Computed values

AlNOZn (Pmc2$_1$)
functional: r2SCAN
Fröhlich α for holes: 1.8
dimensionless Fröhlich coupling strength for conduction electrons: 0.93

ordered Mg$_{0.5}$Cd$_{0.5}$Se (P$\bar{4}$m2)
functional: r2SCAN
Fröhlich α for holes: 1.3
dimensionless Fröhlich coupling strength for conduction electrons: 0.61

ordered Mg$_{0.5}$Hg$_{0.5}$SiP$_2$ (I$\bar{4}$)
functional: r2SCAN
Fröhlich α for holes: 0.35
dimensionless Fröhlich coupling strength for conduction electrons: 0.27

c-BP
functional: r2SCAN
Fröhlich α for holes: 0.0080
dimensionless Fröhlich coupling strength for conduction electrons: 0.0076

BaCuP$_3$Si$_2$ (P2$_1$/m)
functional: r2SCAN
Fröhlich α for holes: 0.89
dimensionless Fröhlich coupling strength for conduction electrons: 0.79

zinc-blende CdSe
functional: r2SCAN
Fröhlich α for holes: 0.98
dimensionless Fröhlich coupling strength for conduction electrons: 0.37

AsMgPSi (Cc)
functional: r2SCAN
Fröhlich α for holes: 0.28
dimensionless Fröhlich coupling strength for conduction electrons: 0.26

CaMg$_5$S$_6$ (C2/m)
functional: r2SCAN
Fröhlich α for holes: 2.5
dimensionless Fröhlich coupling strength for conduction electrons: 1.6

ferroelectric LiO$_3$Ta
functional: r2SCAN
Fröhlich α for holes: 4.3
dimensionless Fröhlich coupling strength for conduction electrons: 2.9

AuInSe2 (P-421m)
functional: r2SCAN
Fröhlich α for holes: 1.7
dimensionless Fröhlich coupling strength for conduction electrons: 1.1

La3AgSnSe7 (P63)
functional: r2SCAN
Fröhlich α for holes: 1.3
dimensionless Fröhlich coupling strength for conduction electrons: 1.4

ordered Ga$_{0.5}$Al$_{0.5}$Sb (R3m)
functional: r2SCAN
Fröhlich α for holes: 0.086
dimensionless Fröhlich coupling strength for conduction electrons: 0.037